DFT results

Q: What does r²SCAN give for a (11-20) slab of Al2NP (space group R3m, #160) (thickness t = 3.5 Å)?
A: The mean NN distance is 1.918 angstrom, the extent of the slab's atomic coordinates along the surface normal is 2.615 angstrom and the minimum nearest-neighbour distance is 1.795 angstrom.

Q: What does r²SCAN give for a (101) slab of theta-Al2Cu (space group I4/mcm, #140) (thickness t = 5.6 Å)?
A: The mean NN distance is 2.462 angstrom, the extent of the slab's atomic coordinates along the surface normal is 4.205 angstrom and the minimum nearest-neighbour distance is 2.412 angstrom.

Q: What does r2SCAN+rVV10 give for a sheet of CaPb2Br6 (space group C2/m) (1 layer)?
A: The mean NN distance is 2.958 angstrom, the z_max − z_min of the atomic positions is 3.415 angstrom, the unit-cell parameter a is 4.315 angstrom and the b-axis lattice constant is 22.64 angstrom.

Q: What does PBEsol give for a (110) slab of In5Sn6 (space group C2/m, #12) (thickness t = 10.8 Å)?
A: The mean NN distance is 3.010 angstrom, the extent of the slab's atomic coordinates along the surface normal is 8.778 angstrom and the minimum nearest-neighbour distance is 2.921 angstrom.

Task: estimate the HSE06 result for a (11-20) slab of UBi2O6 (space group P-3m1, #164) (thickness t = 5.8 Å).
Answer: mean NN distance 2.075 angstrom, extent of the slab's atomic coordinates along the surface normal 5.462 angstrom and minimum nearest-neighbour distance 1.861 angstrom

Q: What does HSE06 give for a (100) slab of CsPb2F5 (space group I4/mmm, #139) (thickness t = 4.7 Å)?
A: The mean NN distance is 2.353 angstrom, the extent of the slab's atomic coordinates along the surface normal is 3.296 angstrom and the minimum nearest-neighbour distance is 2.139 angstrom.

Q: What does r²SCAN give for a (10-11) slab of ZrCr6Ge6 (space group P6/mmm, #191) (thickness t = 7.6 Å) (remark: doubtful)?
A: The mean NN distance is 2.508 angstrom, the extent of the slab's atomic coordinates along the surface normal is 6.674 angstrom and the minimum nearest-neighbour distance is 2.445 angstrom.

Task: estimate the HSE06 result for a (010) slab of Li2NbO3 (space group C2/m, #12) (thickness t = 13.2 Å).
Answer: mean NN distance 1.960 angstrom, extent of the slab's atomic coordinates along the surface normal 11.93 angstrom and minimum nearest-neighbour distance 1.870 angstrom

Task: estimate the HSE06 result for the (10-10) surface of In2S3 (space group R-3c) (5.7 Å film).
Answer: mean NN distance 2.420 angstrom, extent of the slab's atomic coordinates along the surface normal 6.148 angstrom and minimum nearest-neighbour distance 2.379 angstrom

Q: What does r2SCAN+D3(BJ) give for a nanosheet of TaMoS3Se (space group Pmc21, #26) (1 ML)?
A: The mean NN distance is 2.443 angstrom, the z_max − z_min of the atomic positions is 3.246 angstrom, the unit-cell parameter a is 3.295 angstrom and the b-axis lattice constant is 5.712 angstrom.

Task: estimate the r²SCAN result for a (11-20) slab of LaIrAl2 (space group R3m, #160) (thickness t = 10.9 Å).
Answer: mean NN distance 2.603 angstrom, extent of the slab's atomic coordinates along the surface normal 8.998 angstrom and minimum nearest-neighbour distance 2.479 angstrom

Q: What does r²SCAN give for a (101) slab of Nb5Ir4Rh (space group P4/mmm, #123) (thickness t = 8.4 Å)?
A: The mean NN distance is 2.672 angstrom, the extent of the slab's atomic coordinates along the surface normal is 7.699 angstrom and the minimum nearest-neighbour distance is 2.593 angstrom.

Task: estimate the r²SCAN result for a (010) slab of CaMgCu (space group P21/c, #14) (thickness t = 8.5 Å).
Answer: mean NN distance 2.662 angstrom, extent of the slab's atomic coordinates along the surface normal 7.028 angstrom and minimum nearest-neighbour distance 2.396 angstrom

Q: What does r²SCAN give for a (101) slab of Mg2NbPd3 (space group P4/mmm, #123) (thickness t = 8.5 Å)?
A: The mean NN distance is 2.675 angstrom, the extent of the slab's atomic coordinates along the surface normal is 7.754 angstrom and the minimum nearest-neighbour distance is 2.638 angstrom.

Task: estimate the r²SCAN result for a (100) slab of CdHg4S2Se3 (space group I-4m2, #119) (thickness t = 8.5 Å).
Answer: mean NN distance 2.549 angstrom, extent of the slab's atomic coordinates along the surface normal 7.293 angstrom and minimum nearest-neighbour distance 2.477 angstrom

Task: estimate the r²SCAN result for a (110) slab of Rb2NaRuF6 (space group Fm-3m, #225) (thickness t = 6.0 Å).
Answer: mean NN distance 2.171 angstrom, extent of the slab's atomic coordinates along the surface normal 5.388 angstrom and minimum nearest-neighbour distance 1.936 angstrom

Task: estimate the r²SCAN result for a (100) slab of VMoTaO6 (space group P-421m, #113) (thickness t = 4.8 Å).
Answer: mean NN distance 1.847 angstrom, extent of the slab's atomic coordinates along the surface normal 4.912 angstrom and minimum nearest-neighbour distance 1.781 angstrom

Task: estimate the r²SCAN result for a (100) slab of BaMgPt2Al (space group I-4m2, #119) (thickness t = 6.4 Å).
Answer: mean NN distance 2.695 angstrom, extent of the slab's atomic coordinates along the surface normal 4.384 angstrom and minimum nearest-neighbour distance 2.515 angstrom

Q: What does r²SCAN give for a (110) slab of Ru4AuAl5 (space group P4/mmm, #123) (thickness t = 6.4 Å)?
A: The mean NN distance is 2.544 angstrom, the extent of the slab's atomic coordinates along the surface normal is 4.598 angstrom and the minimum nearest-neighbour distance is 2.499 angstrom.

Task: estimate the HSE06 result for a (100) slab of In2AlN3 (space group I-4m2, #119) (thickness t = 8.4 Å).
Answer: mean NN distance 1.988 angstrom, extent of the slab's atomic coordinates along the surface normal 6.988 angstrom and minimum nearest-neighbour distance 1.833 angstrom

Q: What does r²SCAN give for the (100) surface of HfPtNiZn (space group I-4m2) (9.9 Å film)?
A: The mean NN distance is 2.647 angstrom, the extent of the slab's atomic coordinates along the surface normal is 8.282 angstrom and the minimum nearest-neighbour distance is 2.526 angstrom.

Task: estimate the HSE06 result for a (10-11) slab of KSnF3 (space group R-3, #148) (thickness t = 16.0 Å).
Answer: mean NN distance 2.184 angstrom, extent of the slab's atomic coordinates along the surface normal 15.70 angstrom and minimum nearest-neighbour distance 2.033 angstrom

Task: estimate the r²SCAN result for the (110) surface of NbMo (space group Pm-3m) (13.6 Å film).
Answer: mean NN distance 2.744 angstrom, extent of the slab's atomic coordinates along the surface normal 11.26 angstrom and minimum nearest-neighbour distance 2.727 angstrom

Q: What does r²SCAN give for the (11-20) surface of La4Zn3Ga (space group R-3m) (7.8 Å film)?
A: The mean NN distance is 3.155 angstrom and the minimum nearest-neighbour distance is 3.116 angstrom.